crystal & space group & system & method & remark & result \\
\hline
Cd3PBr2Cl & Pm & - & hybrid DFT (HSE06) & - & theoretical E_g^dir 2.155 eV \\
Au1 Be1 Cu1 Se4 Si1 & I-4, #82 & - & hybrid DFT (HSE06) & - & density 6.051 g/cm³; mean NN distance 2.342 Å; a 5.346 Å; length of lattice vector c 11.78 Å; mean separation ⟨d⟩ between copper and its 4 closest neighbors 2.437 Å; mean separation ⟨d⟩ between gold and its 4 closest neighbors 2.573 Å \\
I4 In2 Sr1 & C2/m, #12 & 1 GPa & r2SCAN+SOC & - & atomic volume 40.9 Å3/atom \\
Cu1 Ga1 La1 Sc1 & F-43m, #216 & - & rVV10 & - & formation enthalpy -0.33 eV atom⁻¹ \\
Pb5 Se7 & C2/m, #12 & - & SevenNet-l3i5 (machine-learned potential) & - & formation enthalpy -0.30 eV atom⁻¹ \\
GaAlSeS & P3m1 & -1% biaxial strain in the (0001) plane & DD-r2SCANH & - & theoretical energy gap 2.47 eV \\
La1 P1 Pt1 & I4_1md, #109 & - & optB88-vdW & - & theoretical energy gap 0.00 eV \\
Li3 P1 & Pm-3n, #223 & - & DFT (PBEsol) & doubtful & static ε_r 16.5 \\
Ta1 V2 & I4/mmm, #139 & - & DFT (r2SCAN) & - & near-Fermi-level density of states (DOS, window half-width ≈ 0.2 eV) 1.414 states/eV per atom; average v_F 3.553 10⁵ m/s; direction-averaged Drude plasma frequency 6.027 eV; in-plane Drude plasma frequency 6.582 eV; ω_p ∥ c 4.723 eV; ρ × λ (directional average) 5.519 10⁻¹⁶ Ω m² \\
Al2 B1 Ga1 P4 & Pm, #6 & - & DFT (r2SCAN) & without LO-TO splitting & highest optical phonon frequency at Γ 652 cm⁻¹ \\
Au1 Si1 Sr1 & I-4m2, #119 & - & TM & - & atomic volume 23.8 Å3/atom \\
Co2 Ir1 Zn1 & P4/mmm, #123 & - & DFT (PBEsol) & - & lowest optical phonon frequency at Γ (imaginary shown as negative) 124.4 cm⁻¹ \\
L12 Pt3Al & - & -1.2% isotropic strain within the (001) plane & DFT (PBEsol) & - & near-Fermi-level density of states (DOS, window half-width ≈ 0.2 eV) 0.644 states/eV per atom; average v_F 3.913 10⁵ m/s; strain-induced change in total energy 4.910 meV atom⁻¹; average in-plane stress (tensile positive) -4.681 GPa \\
Li3 Na3 Po2 Te1 & Imm2, #44 & uniaxial [001] strain of +2.25%, laterally clamped & mTASK & - & theoretical energy gap 4.63 eV \\
LiTiRuSb & F-43m & - & PET-OMat-S+D3(BJ) (machine-learned potential) & - & Voigt–Reuss–Hill shear modulus 73.05 GPa; isotropic Young's modulus in the Voigt–Reuss–Hill (VRH) scheme 188.7 GPa; elastic stiffness c11 216.9 GPa; elastic stiffness c12 117.7 GPa; elastic stiffness c44 94.70 GPa; Poisson's ratio from the Hill-averaged bulk and shear moduli 0.291 \\
Sc3InAl2N6 & Pmmm & - & DFT (PBEsol) & - & atomic volume 10.6 Å3/atom \\